Computed values

With AM05, we obtain for Zn substituting for Ge in V6SnGe (space group Pm-3) (1 in 4) (remark: doubtful: it includes the strain energy of another functional's geometry) a substitution energy of 1.99 eV.
With rVV10, we obtain for Cd_Zn in beta-ZnC₂O₄ (1 out of 4) a substitution energy of 0.58 eV.